DFT results

RPBE predicts that RhPdZn2 (Fm-3m) (pH: 0, face: (1 1 0)) has a potential at which H adsorbs in RPBE of 0.11 V and an electrosorption valency of H in RPBE of 1.